gas-phase dissociation C2F5CH=CH2 → C2F5 + C2H3, parent molecule: 3,3,4,4,4-pentafluoro-1-butene
functional: CCSD(T)//ωB97X-D3(BJ)
remark: not checked against measurements
bond dissociation energy at 0 K: 4.57 eV

F-43m phase of BAs with Si-for-As substitution at 3.12% of the As positions (doping level 1.1×10²¹ cm⁻³), periodic array of neutral dopants, at the undoped r2SCAN lattice, no spin-orbit coupling
functional: TASK on r2SCAN geometries
remark: not checked against measurements
band velocity relative to the undoped band's (corrected for the array's band folding, at the Fermi surface): 0.98
spectral weight kept by the unfolded band (at the Fermi surface): 97 %
share of the band on Si (at the Fermi surface): 3.1 %
share of the band on the replaced atom before doping (at the Fermi surface): 1.8 %